Computed values

r²SCAN (VASP, relaxed, force limit: 0.01) gives S for Si in plane 1 (site 1, with 2 Ge and 2 Si as neighbours) at a contact of amorphous Ti0.50(Si,Ge)0.50 on Si0.5Ge0.5, sample 11 an energy of segregation from the bulk of -1.45 eV, a ΔΦBn of -0.110 eV and a dopant-induced volume change of -0.525 Å3.
HSE06 + SOC predicts that Ga for Si in the film (site 11, with 7 Ti and 2 Si as neighbours) at a contact of amorphous Ti0.50(Si,Ge)0.50 on Si0.5Ge0.5, sample 7 has an energy of segregation from the bulk of -0.352 eV and a ΔΦBn of 0.0148 eV.
PET-MAD (a learned potential, unrelaxed) predicts that sample 2 of the junction between amorphous Ti₀.₃₃Si₀.₆₇ and the underlying Si with one As atom in an interstice of the film (site 2, coordination shell of 1 Ti and 6 Si) has an energy of segregation from the bulk of 3.53 eV.
r²SCAN (VASP, relaxed, force limit: 0.01) predicts that P for Ge in plane 3 (site 4, with 3 Ge and 1 Si as neighbours) at a contact of amorphous Ti0.50(Si,Ge)0.50 on Si0.5Ge0.5, sample 4 has an energy of segregation from the bulk of -0.323 eV, a ΔΦBn of -0.381 eV and a dopant-induced volume change of -0.227 Å3.